Within r2SCAN, monoclinic Y4PdBi (P2_1/m) is found to have a resistivity times mean free path along worst axis of 44.4 ×10⁻¹⁶ Ω m² and a spin polarisation of current of 13 %.

Within r2SCAN+rVV10, monoclinic Ba3SrIr (Cc) is found to have a resistivity times mean free path along worst axis of 85.9 ×10⁻¹⁶ Ω m² and a spin polarisation of current of -3 %.

Within r2SCAN, monoclinic Sr2NiGe2 (C2/m) is found to have a resistivity times mean free path along worst axis of 53.6 ×10⁻¹⁶ Ω m².

ScNi2Al2 (P4/nmm) was studied in r2SCAN, where its resistivity times mean free path along worst axis equals 34.4 ×10⁻¹⁶ Ω m².

Within r2SCAN, monoclinic MnPdAu4 (C2/m) is found to have a resistivity times mean free path along worst axis of 19.0 ×10⁻¹⁶ Ω m².

orthorhombic In5Sn7 (Pmm2) was studied in r2SCAN, where its resistivity times mean free path along worst axis equals 12.7 ×10⁻¹⁶ Ω m².

Within r2SCAN, orthorhombic Zr4RhPd (Cmmm) is found to have a resistivity times mean free path along worst axis of 14.9 ×10⁻¹⁶ Ω m².

Within r2SCAN, orthorhombic Ca2Pt2In (Immm) is found to have a resistivity times mean free path along worst axis of 25.2 ×10⁻¹⁶ Ω m².

orthorhombic VB3 (Amm2) was studied in r2SCAN, where its resistivity times mean free path along worst axis equals 19.8 ×10⁻¹⁶ Ω m².

orthorhombic Y4Al3Si (Imm2) was studied in r2SCAN, where its resistivity times mean free path along worst axis equals 319 ×10⁻¹⁶ Ω m².

Within r2SCAN, monoclinic Sr3Ni2In3 (C2/m) is found to have a resistivity times mean free path along worst axis of 31.2 ×10⁻¹⁶ Ω m².

Within r2SCAN, Y2Rh4GaSi3 (P-4m2) is found to have a resistivity times mean free path along worst axis of 31.8 ×10⁻¹⁶ Ω m².

Within r2SCAN, hexagonal ScPt2Ge (P6_3/mmc) is found to have a resistivity times mean free path along worst axis of 49.7 ×10⁻¹⁶ Ω m².

tetragonal W2FeB2 (P4/mbm) was studied in r2SCAN, where its resistivity times mean free path along worst axis equals 14.2 ×10⁻¹⁶ Ω m².

Within r2SCAN, triclinic Pd4Au2Al (P1) is found to have a resistivity times mean free path along worst axis of 17.6 ×10⁻¹⁶ Ω m².

Within r2SCAN, orthorhombic ZrPtGa2 (Cmcm) is found to have a resistivity times mean free path along worst axis of 25.2 ×10⁻¹⁶ Ω m².